## H1 Se2 U1 (space group #160)
r2SCAN+rVV10 results
exfoliation energy per unit area: 20.2 meV/Å²
exfoliation energy E_exf: 63 meV/atom
monolayer ionization energy: 5.96 eV

## Ba2 Ca1 In2 P4(010) surface (space group #12), terminated by Ba2 Ca1 In2 P4 over Ba2 Ca1 In2 P4, from the bulk band edges
HSE06 results
E_vac − E_CBM: 2.70 eV

## Y6MoO12 (space group R-3), self-trapped electron
r2SCAN results
polaron stabilization energy: 0.79 eV
trap level below the conduction band edge: 1.68 eV
strain energy of the distorted lattice: 0.89 eV

## Ag1 Cu2 Sb1 Se4(101) surface (space group #121), terminated by a half layer of Ag over Se
r2SCAN results
direction-averaged surface stress (tensile positive): -0.4 N/m

## Mo3 V2 W2(001) surface (space group #12), terminated by a half layer of Mo over V
r2SCAN results
direction-averaged surface stress (tensile positive): 2.5 N/m

## epsilon-NiIn(10-10) surface (space group #191), terminated by NiIn over In
r2SCAN results
workfunction: 4.39 eV

## Sn2TeSe6 (space group C2/m), interstitial Sn, in the growth that favours it most
r2SCAN+rVV10 with HSE06 band edges results
ΔEf(q = +2) with the Fermi energy at the VBM: 0.29 eV
ΔEf(q = +1) with the Fermi energy at the VBM: 0.85 eV
ΔEf(q = 0) with the Fermi energy at the VBM: 1.44 eV

## hexagonal lithium phosphide (space group #194), substitutional O impurity at the P site (OP)
DD-RSH-CAM results
transition level ε(+1/0) measured from the VBM: 1.65 eV
transition level ε(+1/0) measured down from the CBM: 0.04 eV

## 10H-silicon carbide (space group #156), substitutional Al impurity at the Si site (AlSi), Wyckoff site 1b, x = 1/3, y = 2/3, z = 0.1
r2SCAN with HSE06 band edges results
remark: further charges may be stable
number of unpaired spins in charge state 0: 1
number of unpaired spins in charge state -1: 0.00

## Al1 Ga3 O6 (space group #2), Al self-interstitial (Al_{i})
r2SCAN with HSE06 band edges results
remark: further charges may be stable
transition level ε(+3/+1) measured from the VBM: 3.96 eV
transition level ε(+3/+1) measured down from the CBM: 0.68 eV

## Bi4Ge3O12 (space group I-43d), F on O's site
r2SCAN with HSE06 band edges results
remark: further charges may be stable
transition level ε(+1/-1) measured from the VBM: 3.12 eV
transition level ε(+1/-1) measured down from the CBM: 1.84 eV

## Al2 Cr1(001) surface (space group #62), terminated by Al over Cr
r2SCAN results
out-of-plane displacement of outer aluminum atoms (positive away from the slab centre): 0.00 Å